According to r2SCAN on r2SCAN+rVV10 geometries, a C atom (in C12H21O5Ti; bonded to 3 H and O; one of 2 alike) of the adsorbed product of the step O-Ti(C5Me5)(OMe)2* + O3 → O-Ti(OMe)2(C5Me5O3)* (earlier: Ti(C5Me5)(OMe)3 binds at O-H and loses OMe as MeOH) on (101)-oriented α-cristobalite SiO2 with a single-silanol surface concentration of 4.9 × 10¹⁴ cm⁻² (coverage 0.61 per nm²) (remark: the product may have lower forms) has a Bader charge of C (ground state) of 0.48 e, a Bader charge of C (with the core hole, counting its charge) of -0.58 e, an adsorbate's gain of Bader electrons with the core hole (which overstates the charge transfer) of 0.10 and a range of the initial-state C 1s shifts over the like atoms (highest less lowest) of 0.12 eV. According to r2SCAN on r2SCAN+rVV10 geometries, a C atom (in a molecule with no bond to the surface; bonded to N and 3 C; one of 2 alike) of intact adsorbed W(NtBu)2(NMe2)2 on hydroxylated α-Al2O3(0001), with 15.3 bridging OH per nm² (coverage 0.73 per nm²) has a Bader charge of C (ground state) of 0.48 e, a Bader charge of C (with the core hole, counting its charge) of -0.66 e and an adsorbate's gain of Bader electrons with the core hole (which overstates the charge transfer) of 0.06. According to r2SCAN on r2SCAN+rVV10 geometries, a C atom (bonded to 3 H and N; C-N 1.46 Å) of intact adsorbed Sn(NMe2)4 on clean monoclinic HfO2(-111) surface (coverage 0.76 per nm²) has a Bader charge of C (ground state) of 0.35 e, a Bader charge of C (with the core hole, counting its charge) of -0.80 e and an adsorbate's gain of Bader electrons with the core hole (which overstates the charge transfer) of 0.17.